{"formula": "Tl2MgHfS4", "sg": "C2/c", "xc": "r²SCAN+rVV10, averaged at 300 K", "⟨m_h*⟩ [m_e]": 0.35}
{"formula": "CsIF", "sg": "I4/mmm", "xc": "DFT (r2SCAN)", "electronic dielectric constant": 2.98, "lowest optical phonon frequency at Γ [cm^-1]": 30, "wavenumber of the highest vibrational mode at the Brillouin zone center with TO–LO splitting [cm^-1]": 275, "ω_min of the polar optical modes [cm^-1]": 53, "birefringence in the static limit": 1.78}